{"formula": "monoclinic Zn2CaCs2O4", "sg": "C2/m, #12", "xc": "DFT (r2SCAN)", "quadrupole coupling size (Ca) [MHz]": 6.13, "highest NQR line (Ca) [MHz]": 1.29, "field gradient Vzz (Zn) [×10²¹ V/m²]": 7.23, "field gradient's asymmetry (Zn)": 0.75, "quadrupole coupling size (Zn) [MHz]": 21.3, "highest NQR line (Zn) [MHz]": 5.88}
{"formula": "rhombohedral NiMgY2O6", "sg": "R-3, #148", "xc": "r²SCAN+U", "quadrupole coupling size (O) [MHz]": 5.94, "highest NQR line (O) [MHz]": 1.76}
{"formula": "C14H20ClIrN2S", "sg": "P-1", "xc": "r²SCAN+rVV10", "quadrupole coupling size (Cl) [MHz]": 24.5, "highest NQR line (Cl) [MHz]": 12.3}
{"formula": "tetragonal Ga2Pd9Mg", "sg": "P4/mmm, #123", "xc": "DFT (r2SCAN)", "quadrupole coupling size (Ga) [MHz]": 1.72, "highest NQR line (Ga) [MHz]": 0.861}